First-principles data

Mg2CdO3 (Immm) | r2SCAN+rVV10 | hole mass in the lightest direction 0.62 mₑ | hole mass in the heaviest direction 8.98 mₑ | distance from the holes' edge to the other spin's 0.00 eV | holes' distance to the next band at their edge 0.73 eV